hydroxylated (-111) face of monoclinic-phase HfO2 bearing 2.3 terminal and 2.3 bridging OH groups per square nanometer, surface Hf atom (bonded to 6 O, and to N of the adsorbate; 1.9 Å below the adsorbate-free surface's top heavy atom) beside the adsorbed product of the step OH* + aniline → NHPh* + H2O, at a coverage of 0.76/nm²
functional: r2SCAN ΔSCF on r2SCAN+rVV10 geometries
remark: its lab check passed, but had no case like this; its calibration, in a metal, may not carry over; the product may have lower forms; less sure for a transition metal in a compound
core-level Hf 4f7/2 binding energy (from the vacuum level of the adsorbate-free surface, calibrated to one measured line): 21.02 eV

Al(CH3)3* + RuOF4* → Al(CH3)3F* + RuOF3* on Ru(0001)
functional: r2SCAN+rVV10//rev-vdW-DF2
remark: this method puts whole depositions too far uphill; a bond is so stretched that an adsorbate may be little more than its pieces; a pose with a barely broken bond is lower
reaction energy (each species adsorbed separately): -1.84 eV

H-passivated GaP(001) with a 2×2 reconstruction, reaction In(CH3)3(g) + H* → In(CH3)2* + CH4(g) (exchange with a surface group; the molecule's C atom bonds to the surface group's H atom, and the rest of the molecule stays on the surface) at a surface P atom, one hydrogen bonded to each dimer, in-plane cell area 1.18 nm²
functional: transition-state theory on HSE06-D3(BJ)//r2SCAN+rVV10
remark: not checked against measurements
log10 of the rate of crossing the barrier in s⁻¹ (from the gas at 1 Torr, per free site, 400 °C): 1.8
log10 of the rate of crossing the barrier in s⁻¹ (from the gas at 1 Torr, per free site, 550 °C): 1.5
log10 of the rate of crossing the barrier in s⁻¹ (from the gas at 1 Torr, per free site, 700 °C): 1.4
log10 of the rate constant of crossing the barrier in s⁻¹ (from the adsorbed state, 400 °C): 6.3
log10 of the rate constant of crossing the barrier in s⁻¹ (from the adsorbed state, 550 °C): 7.4
log10 of the rate constant of crossing the barrier in s⁻¹ (from the adsorbed state, 700 °C): 8.2

octafluorocyclobutane adsorbed on a free sheet of graphene, molecular adsorption, coverage 0.77 nm⁻²
functional: r2SCAN+rVV10
net Bader charge on the adsorbate: -0.03 e
work function change on adsorption: -0.03 eV

decomposition of adsorbed Rh(CH3CH(CH2)CH3)(CO)2 to adsorbed Rh(CO)2 and CH3CH(CH2)CH3 species on the Al/Rh-terminated (110) surface of RhAl
functional: harmonic transition-state theory on RPBE//rev-vdW-DF2
log10 of the forward rate constant in s⁻¹ (200 °C): 6.0
log10 of the forward rate constant in s⁻¹ (300 °C): 7.2
log10 of the forward rate constant in s⁻¹ (400 °C): 8.1
log10 of the backward rate constant in s⁻¹ (300 °C, per site at unit coverages): 3.0

bare Si(100), with buckled dimers (p(2×2)), C atom (bonded to 3 H and N; one of 10 alike) of intact adsorbed Ta(NMe2)5, coverage 0.85 per nm²
functional: r2SCAN on r2SCAN+rVV10 geometries
remark: partly dissociated, with a bond stretched by over 18%; at best metastable, as a reacted form is lower
Bader charge of C (ground state): 0.33 e
Bader charge of C (with the core hole, counting its charge): -0.79 e
adsorbate's gain of Bader electrons with the core hole (which overstates the charge transfer): 0.23
range of the initial-state C 1s shifts over the like atoms (highest less lowest): 1.19 eV

amorphous indium gallium oxide with an atomic In:Ga ratio of 1:2, Ga atom (bonded to 4 O; 3.05 Å from the defect) at interstitial H (charge -1; as a hydroxyl; nearest metals Ga at 2.3 Å, Ga at 2.6 Å, Ga at 2.7 Å, In at 2.8 Å and Ga at 3.1 Å)
functional: HSE06 on r2SCAN geometries
remark: such values missed their lab check; a learned potential made the glass; metals trap two of the electrons, and in HSE06 such forms are almost never as stable as charge +1; includes a lasting rearrangement of the glass
quadrupole coupling C_Q of ⁷¹Ga: -18.1 MHz

Si–O bond cleavage in Si(OH)F2-OH by HF with H3O⁺ in aqueous solution, with 3 extra water molecules treated explicitly, 1 mol L⁻¹ preassembled etchant, via an associative pathway
functional: PBE0-D3(BJ)/SMD//B3LYP-D4
remark: this method missed its lab check
Gibbs energy of the product complex relative to the separated reactants (25 °C): 22.6 kJ/mol

InAs (F-43m), Ge on As's site at the coherent twin boundary on (111), a rotation twin, charge -1
functional: r2SCAN meta-GGA
Bader charge of Ge (on the site nearest the fault plane): -0.56 e
distance from Ge to its nearest atom (on the site nearest the fault plane): 2.584 Å
Bader charge of Ge (far from the fault): -0.55 e
distance from Ge to its nearest atom (far from the fault): 2.584 Å

pseudomorphic In0.5Al0.5As/In0.5Ga0.5As(001), mean line of the regular Ga atoms inside the In0.5Ga0.5As in a stack
functional: PBEsol ΔSCF on HSE06 geometries
remark: one small model of the interface; the alloy is an ordered stand-in
difference of the Ga 2p binding energy from that of gaseous GaCl3 (the solid's counted from the valence band maximum of In0.5Ga0.5As, and the gas's from the vacuum level): -9.05 eV

reaction CH2CHCH* + O* → CHCHCH* + OH* on the Rh(211) surface
functional: r2SCAN+rVV10//rev-vdW-DF2
remark: not checked against measurements; the slab's lower magnetic state isn't used
reaction energy (each species adsorbed separately): -0.51 eV

interstitial hydrogen in amorphous indium gallium zinc oxide (In:Ga:Zn = 1:3:2), 168-atom cell, configuration 1, Fermi energy at the conduction band edge, ½H2 reference
functional: r2SCAN meta-GGA
remark: a learned potential made the glass; not checked against measurements; includes a lasting rearrangement of the glass
formation energy at the most stable site (charge -1, as a hydroxyl beside two trapped electrons): 0.22 eV

Hf-doped wurtzite GaN with Hf on 6.25% of cation sites and charge-compensating vacancies on 2.08% of cation sites, fully relaxed, single Ga44Hf3N48 SQS
functional: DFT (PBEsol)
remark: not checked against measurements
electromechanical coupling kt²: 2.2 %

the reaction AlH3* + CuCl* → AlH3Cl* + Cu* on Cu(111)
functional: rev-vdW-DF2
remark: a lower path, on which other bonds change too, may exist; further bonds break past the saddle
Cu-Cl distance in the transition state (breaking bond): 3.25 Å
Al-Cl distance in the transition state (forming bond): 3.21 Å
magnitude of the transition state's imaginary frequency (rigid slab): 50 cm-1
net Bader charge on the adsorbate in the transition state: -0.19 e
zero-point correction to the forward barrier: -0.01 eV

gas-phase dissociative ionization e⁻ + SiMe3 → SiMe2⁺ + CH3 + 2 e⁻
functional: CCSD(T)//ωB97X-D3(BJ)
remark: not checked against measurements
thermochemical threshold energy at 0 K: 10.49 eV

SiH(OH)-Si + H2O2 reaction (aqueous Si-Si oxidation, Si(100) modeled as an edge of the H-terminated Si10 cage), explicit solvation by 3 extra waters, 1 molar etchant, oxidation in more than one elementary step
functional: ωB97M-V/C-PCM//B3LYP-D4
remark: this method missed its lab check
Gibbs energy of the reactant complex relative to the separated reactants (25 °C): 24.8 kJ/mol
Gibbs energy of the first intermediate relative to the separated reactants (adduct, 25 °C): 77.6 kJ/mol
Gibbs energy of the second transition state relative to the separated reactants (H transfer, 25 °C): 77.6 kJ/mol
Gibbs energy of the second intermediate relative to the separated reactants (adduct, 25 °C): 71.2 kJ/mol
Gibbs energy of the third transition state relative to the separated reactants (Si-O forms, Si-Si breaks, O-O breaks and 3 H transfers, 25 °C): 85.1 kJ/mol
Gibbs energy of the product complex relative to the separated reactants (25 °C): -485.6 kJ/mol